{"compound": "AlB2-type TaB2", "system": "neutral H_i, under +0.75% of biaxial strain in the (0001) plane, 24-atom cell, B-rich", "method": "r2SCAN meta-GGA", "remark": "doubtful: it includes the strain energy of another functional's geometry", "formation energy [eV]": 2.7}
{"compound": "In4GaP5", "space_group": "Imm2", "method": "DFT (PBEsol)", "hole mass (harmonic mean over directions) [m_e]": 0.132, "shear modulus (Hill average) [GPa]": 35.35, "Young's modulus (Hill average) [GPa]": 90.67}
{"compound": "Li2ZrN2", "space_group": "P-3m1", "system": "(10-11) surface, 5.0 Å film", "method": "HSE06@PBE", "ionization energy [eV]": 3.4}
{"compound": "KLiSe", "space_group": "P4/nmm", "method": "B3LYP+D4", "computed widest gap near the Fermi level [eV]": 4.102, "computed gap between filled and empty levels [eV]": 4.102}
{"compound": "Hf6CN5", "space_group": "C2/m", "system": "(100) surface, 20.3 Å film", "method": "DFT (PBEsol)", "density of states within about 0.2 eV of the Fermi level [states/eV per atom]": 0.267}
{"compound": "GeSiCSn", "space_group": "P3m1", "method": "DFT (PBEsol)", "formation energy [eV per atom]": 0.4}
{"compound": "hcp Y", "space_group": "P63/mmc", "system": "(10-10) surface, 18.7 Å film", "method": "r2SCAN+rVV10", "surface energy [J/m²]": 1.1}
{"compound": "In2NCl", "space_group": "Pmn21", "system": "free-standing 2D crystal, 2 layers", "method": "DFT-LDA", "ionization energy [eV]": 6.1}